Br3IrTe6 [R-3c] by Boltzmann equation in r2SCAN+rVV10 → fractional contribution of intermode tunnelling to κph at room temperature from the phonon Boltzmann equation in r2SCAN 11.00 %, κL,max/κL,min at room temperature (r2SCAN, BTE) 4.54, worst-direction phonon thermal conductivity kph at room temperature (Boltzmann transport, r2SCAN) 0.48 W/(m·K), average relative linewidth ⟨Γ/ω⟩ at room temperature from the r2SCAN phonon Boltzmann equation 2.10 %, average κL at room temperature (BTE, r2SCAN) 1.05 W/(m·K)
LaTb2Se4 [I-42d] by r2SCAN+rVV10 (remark: 4f moments left out) → total magnetic moment per atom 0.00 μ_B/atom